DFT results

crystal, symmetry, functional, remark, net moment [μB/atom]
CuTl2Pb2, P4bm, r2SCAN, -, 0.0
Sc2SiTe, R-3m, r2SCAN, -, 0.0
NaPrTe2, R-3m, r2SCAN+rVV10, 4f moments left out, 0.0
Ca2Rh2Zn, Immm, r2SCAN, -, 0.0
double perovskite O6ScSr2Ta, P21/c, PBE0, -, 0.0
Ge2HfO12Sr4Ti, P3221, r2SCAN, -, 0.0
Cr7N8Ni, P4/mmm, r2SCAN, -, 0.3
Ca3O13Sr2V3, P63/m, r2SCAN+U, -, 0.0
Bi7Cu11S23Sb5, Pm, r2SCAN, -, 0.0
Ca3Mg2O3Ru, P4/mmm, r2SCAN+rVV10, -, 0.0
pseudobrookite-type Ga2O5Ti, -, HSE06, -, 0.0
B2 CoTi, Pm-3m, r2SCAN, -, 0.4
Al2MgMo3O11Pb, P63mc, r2SCAN, -, 0.0
CaMgSi, Pnma, r2SCAN, -, 0.0
GaMg2Rh, Fm-3m, r2SCAN, -, 0.0
B2TeF6, P21, r2SCAN+rVV10, -, 0.0
T2-phase B2GeTa5, -, r2SCAN, -, 0.0
Bi2S3 (bismuth sulfide), Fddd, r2SCAN+rVV10, -, 0.0
AuBaC8, C2/m, r2SCAN+rVV10, -, 0.0
Li4B4C4H, Cm, r2SCAN, -, 0.0
GaRh2Ti, C2/m, PBEsol, -, 0.0
HNTi2, I41/amd, r2SCAN, -, 0.0
AgPt3, Cmmm, r2SCAN, -, 0.0
Au8CaPd4, I4/mmm, r2SCAN, -, 0.0
NaO12Ti6, C2/m, r2SCAN, the magnetic order is undecided, 0.1
Y2O2(CO3) (yttrium oxycarbonate), Cmcm, r2SCAN+D4, -, 0.0
AlN2Ta, P63/mmc, HSE06, -, 0.0
K2PdS12Si5, P4/n, r2SCAN, -, 0.0
CuGaGeNi3, P-6m2, r2SCAN, -, 0.0
α-silicon nitride, -, HSE06, -, 0.0
Ca6MgCu5PbP5, P-62m, r2SCANh, -, 0.0
BaCuGeO, I4/mmm, r2SCAN+rVV10, -, 0.0